Calculations on the 11 O atoms (those within 4 Å of the defect) at interstitial H (charge -1; as H on metal; nearest metals In at 1.7 Å, Zn at 3.0 Å, Ga at 3.2 Å, Zn at 3.4 Å and Zn at 3.5 Å) in a-InGaZnO₄ cooled at a rate of 270 × 10¹² K/s with r2SCAN (remark: not checked against measurements; a learned potential made the glass; usually not the lowest form at this charge; without the cell's charged background, about 0.2 eV higher per unit of positive charge) yield an initial-state contribution to the mean oxygen 1s binding-energy shift from the same atoms in the absence of the defect of -0.20 eV.

Calculations on the 10 O atoms (those within 4 Å of the defect) at interstitial H (charge -1; as H on metal; nearest metals Zn at 1.6 Å, Zn at 1.7 Å, In at 2.7 Å, Zn at 2.7 Å and In at 2.8 Å) in amorphous indium-zinc oxide (1:3 In:Zn) with r2SCAN (remark: not checked against measurements; a learned potential made the glass; usually not the lowest form at this charge; without the cell's charged background, about 0.2 eV higher per unit of positive charge) yield an initial-state contribution to the mean oxygen 1s binding-energy shift from the same atoms in the absence of the defect of -0.12 eV.

Calculations on the 12 O atoms (those within 4 Å of the defect) at an O vacancy (charge 0; the missing O was bonded to 2 In and 1 Ga; nearest metals Ga at 1.6 Å, In at 1.7 Å, In at 2.2 Å, Zn at 3.8 Å and In at 3.9 Å) in amorphous oxide with a metal composition of In:Ga:Zn = 2:1:1 with r2SCAN (remark: not checked against measurements; a learned potential made the glass) yield an initial-state contribution to the mean oxygen 1s binding-energy shift from the same atoms in the absence of the defect of 0.05 eV.

With r2SCAN, we obtain for the 90 O atoms in amorphous indium-zinc oxide (1:1 In:Zn) (quenched, defect-free, sample ID 4) (remark: not checked against measurements; a learned potential made the glass) an average initial-state O 1s binding energy shift of the 4 atoms bonded to 2 In and 1 Zn, relative to the average over all O atoms of -0.45 eV, an average initial-state O 1s binding energy shift of the 22 atoms bonded to 2 In and 2 Zn, relative to the average over all O atoms of 0.04 eV, an average initial-state O 1s binding energy shift of the 3 atoms bonded to 2 In and 3 Zn, relative to the average over all O atoms of -0.09 eV, an initial-state O 1s core-electron binding energy (CEBE) relative to the mean of all O atoms, averaged across the 4 with bonds to 3 In of -0.15 eV, an average initial-state O 1s binding energy shift of the 23 atoms bonded to 3 In and 1 Zn, relative to the average over all O atoms of 0.05 eV and an initial-state O 1s core-electron binding energy (CEBE) relative to the mean of all O atoms, averaged across the 10 with bonds to 4 In of 0.01 eV.

Calculations on the 13 O atoms (those within 4 Å of the defect) at an O vacancy (charge 0; the missing O was bonded to 2 In and 2 Zn; nearest metals Zn at 1.7 Å, In at 1.7 Å, In at 2.3 Å, Zn at 3.0 Å and Ga at 3.5 Å) in amorphous oxide with a metal composition of In:Ga:Zn = 1:1:2 with r2SCAN (remark: not checked against measurements; a learned potential made the glass; the structure isn't a minimum in HSE06) yield an initial-state contribution to the mean oxygen 1s binding-energy shift from the same atoms in the absence of the defect of -0.02 eV.

With PBEsol on r2SCAN geometries, we obtain for the model's 4 O atoms bonded to two Hf in the monoclinic HfO2(010) in a stack of TiN(001)/m-HfO₂(010)/TiN(001) stack (remark: atoms' shifts narrowly missed their lab check; one small model of the interface; the stack has a lower, rebuilt form; the shift's zero is unsure by a few tenths of an eV) an average oxygen 1s binding-energy shift without final-state effects, measured from the mean line position in monoclinic HfO₂(010) at a distance of 3 to 5.5 Å from the metal of -0.49 eV, a lower end of the range of initial-state O 1s binding-energy shifts, relative to the line averaged over the region of monoclinic HfO₂(010) lying 3 to 5.5 Å from the metal of -1.00 eV and a highest initial-state ΔE_B(O 1s) relative to the mean E_B between 3 and 5.5 Å from the metal in monoclinic HfO₂(010) of -0.15 eV.

Calculations on the 102 O atoms in amorphous gallium-zinc oxide (5:1 Ga:Zn) (quenched, defect-free, sample ID 2) with r2SCAN (remark: not checked against measurements; a learned potential made the glass) yield an initial-state O 1s core-electron binding energy (CEBE) relative to the mean of all O atoms, averaged across the 3 with bonds to 2 Ga of -0.62 eV, an average initial-state O 1s binding energy shift of the 40 atoms bonded to 2 Ga and 1 Zn, relative to the average over all O atoms of -0.13 eV, an initial-state O 1s core-electron binding energy (CEBE) relative to the mean of all O atoms, averaged across the 48 with bonds to 3 Ga of 0.14 eV, an average initial-state O 1s binding energy shift of the 3 atoms bonded to 3 Ga and 1 Zn, relative to the average over all O atoms of 0.13 eV and an initial-state O 1s core-electron binding energy (CEBE) relative to the mean of all O atoms, averaged across the 4 with bonds to 4 Ga of 0.01 eV.

Calculations on the 15 O atoms (those within 4 Å of the defect) at an O vacancy holding one H (charge -1; as H on metal; the missing O was bonded to 3 Ga; nearest metals Ga at 1.7 Å, Ga at 1.9 Å, Ga at 2.3 Å, Ga at 3.4 Å and Ga at 3.6 Å) in Ga₂O₃ (amorphous) with r2SCAN (remark: not checked against measurements; a learned potential made the glass; metals trap two of the electrons, and in HSE06 such forms are almost never as stable as charge +1; without the cell's charged background, about 0.2 eV higher per unit of positive charge) yield an initial-state contribution to the mean oxygen 1s binding-energy shift from the same atoms in the absence of the defect of -0.12 eV.